Simulation summary

With r²SCAN, we obtain for CaAg3 [P63/mmc, hexagonal] a formation energy of -0.17 eV/atom. With r2SCAN+rVV10, we obtain for Tl2Sn3I8 [C2/m] a formation energy of -0.55 eV/atom. Calculations on Ge5As2Te8 [C2/m, monoclinic] with r2SCAN+rVV10 yield a formation energy of 0.03 eV/atom. Calculations on KAgPuCl6 [P-31c, trigonal] with r2SCAN+rVV10 yield a formation energy of -1.85 eV/atom. With r²SCAN, we obtain for PdRh3Te6 [R3, rhombohedral] a formation energy of -0.39 eV/atom. Calculations on CaCu2Ga3 [P6/mmm, hexagonal] with r²SCAN yield a formation energy of -0.34 eV/atom. Calculations on K3Y2PuSe6 [C2/m] with r2SCAN+rVV10 yield a formation energy of -1.98 eV/atom. With r²SCAN, we obtain for Ti8Ni3Ag [P4/mmm] a formation energy of -0.22 eV/atom. Calculations on Hf6Al2N [Fm-3m, cubic] with r²SCAN yield a formation energy of -0.59 eV/atom. With r²SCAN, we obtain for K2PdF4 [C2/m, monoclinic] a formation energy of -2.39 eV/atom. With r²SCAN, we obtain for BaNbS3 [P63/mmc, hexagonal] a formation energy of -1.74 eV/atom. Calculations on Rb6MnI8 [R-3] with r2SCAN+U+rVV10 yield a formation energy of -1.51 eV/atom. With r²SCAN, we obtain for Ce5B2N6 [C2/m] a formation energy of -1.60 eV/atom. Calculations on Ca3MgGa3 [Cmcm, orthorhombic] with r²SCAN yield a formation energy of -0.43 eV/atom. With r²SCAN, we obtain for ordered Ta0.5Nb0.5Ir3 [P4/mmm, tetragonal] a formation energy of -0.71 eV/atom. With r2SCAN+rVV10, we obtain for C18H14ClN3 [P-1] a formation energy of 0.00 eV/atom.